Simulation summary

| Formula | Symmetry | System | Functional | Remark | Result | measured |
|---|---|---|---|---|---|---|
| Ga5Si | No. 51 | - | r2SCAN | - | net magnetization 0.00 μB/atom | - |
| VMnC | Pmn21 | - | r2SCAN | - | highest magnetic moment on any atom 2.45 μ_B; spontaneous magnetization 0.00 T; Fermi-level spin polarization magnitude 0.00 %; FM stabilisation energy against the most favourable competing order -31 meV per magnetic atom | - |
| Sr3GaO2 | No. 187 | - | r2SCAN | the magnetic order is undecided | net magnetization 0.05 μB/atom | - |
| LaYNi2Te5 | No. 5 | - | r²SCAN+rVV10 | - | average volume per atom 26.6 Å³/atom | - |
| Be2SiON2 | Cmc21 | - | r2SCAN | - | bulk modulus B_0 233 GPa | - |
| Mg5(BO3)3F | No. 62 | - | HSE06 | - | calculated minimum direct band gap 7.56 eV | - |
| HfVPd6 | No. 225 | (100) facet | r2SCAN | - | surface energy γ 1.97 J/m² | - |
| ZrAsSe | No. 71 | - | r²SCAN+D4 | - | net magnetization 0.00 μB/atom | - |
| ScVO3 | No. 186 | - | r²SCAN+U | the magnetic order is undecided | net magnetization 0.40 μB/atom | - |
| Tl2Sb4S | No. 164 | - | r²SCAN+rVV10 | - | average volume per atom 31.7 Å³/atom | - |
| MnS | No. 166 | transition: Néel | HSE06 fit to orders | - | paramagnetic Curie temperature θ_p by energy-mapping analysis with HSE06 -1593 K | MnS (Fm-3m): Curie-Weiss temperature -528 K (fcc lattice of Mn ions) |
| YCr2As3 | No. 194 | - | r²SCAN+rVV10 | - | D_calc 6.11 g/cm^3; energy above the convex hull of competing phases 48 meV/atom; cohesive energy (E_coh) 4.34 eV/atom; D(E_F) 0.12 per eV per atom | - |
| SrSnN2 | No. 166 | - | r2SCAN | - | D_calc 6.74 g/cm^3; energy above the convex hull of competing phases 83 meV/atom; cohesive energy (E_coh) 4.07 eV/atom | - |
| TiTcO4 | No. 30 | - | r2SCAN | - | average volume per atom 10.6 Å³/atom | - |
| Mg4CoFe10O20 | No. 88 | - | r²SCAN+U | - | formation energy -1.97 eV/atom | - |
| HfW4C5 | No. 160 | - | r2SCAN | - | average volume per atom 10.8 Å³/atom | - |
| BeO | No. 43 | - | DD-r²SCANH | - | excess of the smallest direct bandgap over the fundamental bandgap at the DD-r2SCANH level 0.02 eV | - |
| Sn7GeO16 | No. 71 | - | r2SCAN | - | formation energy -1.84 eV/atom | - |
| Mg2WSe5 | No. 1 | - | r²SCAN+rVV10 | - | D_calc 5.92 g/cm^3; energy above the convex hull of competing phases 59 meV/atom; cohesive energy (E_coh) 4.11 eV/atom | - |
| Hg2GeSiAs4 | No. 82 | - | r²SCAN+rVV10 | - | bulk modulus B_0 67 GPa | - |
| Mn2FeIr | No. 123 | (111) facet | r2SCAN | - | work function Φ 4.75 eV | - |
| GaNbWS5 | No. 6 | - | r²SCAN+rVV10 | - | D_calc 5.71 g/cm^3; energy above the convex hull of competing phases 77 meV/atom; cohesive energy (E_coh) 5.15 eV/atom | - |
| Ba2Y2S5 | No. 11 | - | r2SCAN | - | formation energy -2.38 eV/atom | - |
| Mn3WO6 | No. 146 | - | r²SCAN+U | with a gain too small to trust | twist rate of the spin spiral 198 ° per nm; pitch length of the magnetic spiral 18 Å; angle away from parallel or antiparallel alignment for the spiral's nearest rotating spins 76 degrees | - |